DFT results

Compound; Space group; Case; Theory; Remark; Result
Ti₂Zr₂N₃; C2/m; same cell size and shape as Ti₂V₂N₃; DFT-PBEsol; -; "electron-phonon coupling strength λ 0.379; electron mean free path (EMFP) at room temperature 7.549 nm"
MoGeO2; R-3m; -2% uniaxial strain along [11-20]; HSE12s; without LO-TO splitting; highest optical phonon frequency at Γ 605 cm⁻¹
Zr₅Ta; P-62m; -; DFT-HSE06; doubtful: the cell is unstable against strain in DFT; "elastic tensor component C44 36.03 GPa; polycrystalline Poisson's ratio ν (Hill average) 0.376; longitudinal sound speed in the polycrystalline material 4.391 km/s; polycrystalline shear wave velocity 1.957 km/s; θD from elastic constants 233.0 K"
V₆SnSb; Pm-3; -; DFT-PBEsol; -; resistivity ρ at 300 K 83.6 μΩ-cm
In2BiSbS2; Cm; -3% uniaxial strain along [010]; SevenNet-0+D3(BJ) (machine-learned potential); -; average volume per atom 27.1 Å3/atom
Sr₃CuAg₂As₃; R32; under 4 GPa; PET-OMat-S (machine-learned potential); -; softest optical mode frequency at q = 0 (negative if unstable) 50.58 cm⁻¹
ordered Mg₀.₅Cd₀.₂₅Zn₀.₂₅Se; P-4m2; -; PBEsol+U; -; average electron effective mass 0.14 m_e
LaCeY6Ag4; I4/mmm; -; PBEsol+SOC; -; magnetic moment per atom 0.10 μB per atom